Simulation summary

According to r2SCAN meta-GGA, HfPtAl (P-62c) has a 400–700 nm absorption cross section per volume of a sphere in water in the small-particle limit of 13 μm²/μm³ and a 700–1350 nm absorption cross section per volume of a sphere in water in the small-particle limit of 3.5 μm²/μm³.

At the r2SCAN meta-GGA level, MgPt5Zn2 (#139) shows a mean Bader effective charge Q_B of Mg of 1.66 e, a mean Bader effective charge Q_B of Pt of -0.60 e and a mean Bader effective charge Q_B of Zn of 0.66 e.

At the HSE06 hybrid DFT level, Sr2Cu2O5 (Ima2) shows a maximum magnitude of the atomic-sphere moment μ(Cu) of 0.87 μ_B and a maximum magnitude of the atomic-sphere moment μ(O) of 0.30 μ_B.

According to r2SCAN meta-GGA, Zr2Cu3Ga4 (Cmce) has a hyperbolic spectral bandwidth Δ(ħω) of 0.00 eV and an average interband ε₂ between 800 and 2500 nm of 43.